Computed values

crystal; space group; system; method; r2SCAN+U+V band gap [eV]
LiNiFeCl₆; Pnn2; element: Fe; r²SCAN+U+V (U and V by linear response); 1.97
NiFeO(PO4); C2/c; element: Ni; r²SCAN+U+V (U and V by linear response); 3.52
chromium(III) fluoride; R-3c; element: Cr; r²SCAN+U+V (U and V by linear response); 6.10
MnFeF₆; C2/c; element: Mn; r²SCAN+U+V (U and V by linear response); 3.61
manganese(II) chloride; Pnnm; element: Mn; r²SCAN+U+V (U and V by linear response); 4.93
Cs₂KFeF₆; Fm-3m; element: Fe; r²SCAN+U+V (U and V by linear response); 5.22
CoMnS₂; Pmc2₁; element: Co; r²SCAN+U+V (U and V by linear response); 2.56
rock-salt cobalt(II) oxide; -; element: Co; r²SCAN+U+V (U and V by linear response); 3.61